Computed values

hexagonal HgO was studied in LDA (remark: doubtful: it includes the strain energy of another functional's geometry), where its energy relative to the Pnma phase equals 2.93 meV/atom. PtSi in Fm$\bar{3}$m, no. 225 was studied in PET-MAD-S 1.6 (machine-learned potential), where its energy relative to the Pnma phase equals 379.2 meV/atom. cubic perovskite NaSbO$_3$ was studied in r2SCAN (remark: doubtful), where its energy relative to the Pnma phase equals 84.50 meV/atom. HfSi in Pm-3m was studied in PBE (remark: doubtful: it includes the strain energy of another functional's geometry), where its energy relative to the Pnma phase equals 570.4 meV/atom. Within LDA, GeS in Fm$\bar{3}$m, no. 225 is found to have an energy relative to the Pnma phase of 14.61 meV/atom, a shear modulus (VRH average) of 58.58 GPa, a Hill Young's modulus E$_H$ of 139.7 GPa, a Poisson's ratio from the Hill-averaged bulk and shear moduli of 0.192, a longitudinal sound velocity v$_l$ (polycrystalline) of 5.721 km/s and a polycrystalline transverse sound velocity of 3.531 km/s. Within r²SCAN+rVV10, SbOF in P2$_1$/c, no. 14 (remark: doubtful: it includes the strain energy of another functional's geometry) is found to have an energy relative to the Pnma phase of 58.04 meV/atom. PbF2 in Fm-3m (started as fluorite) was studied in PET-MAD-S 1.6 (machine-learned potential), where its energy relative to the Pnma phase equals -7.26 meV/atom. MoO$_3$ in Cmcm, no. 63 was studied in r2SCAN (remark: doubtful: it includes the strain energy of another functional's geometry), where its energy relative to the Pnma phase equals 20.06 meV/atom. Co$_2$CaO$_4$ in Fd$\bar{3}$m, no. 227 was studied in MS2 (remark: doubtful: it includes the strain energy of another functional's geometry), where its energy relative to the Pnma phase equals 89.64 meV/atom. Within SevenNet-l3i5 (machine-learned potential), Mg2SiO4 in P-3m1 (started as C2/m) is found to have an energy relative to the Pnma phase of 215.8 meV/atom. Within TPSS, BaCl$_2$ in P$\bar{6}$2m, no. 189 (remark: doubtful: it includes the strain energy of another functional's geometry) is found to have an energy relative to the Pnma phase of 4.26 meV/atom. AgTe in F-43m was studied in PBE (remark: doubtful), where its energy relative to the Pnma phase equals 108.4 meV/atom. Within PBE, LiTaO3 in Cmcm is found to have an energy relative to the Pnma phase of 38.34 meV/atom.